DFT results

rhombohedral ordered Cd0.5Hg0.5O (space group R-3m, rhombohedral)
functional: GGA-PBEsol
lowest Γ-point phonon frequency excluding acoustic modes (imaginary reported as negative): 86.63 1/cm
average κ_L at 300 K: 9.371 W/mK
κ_L perpendicular to c at 300 K: 7.619 W/mK
mean κ_lat of the monoisotopic crystal at T = 300 K: 9.479 W/mK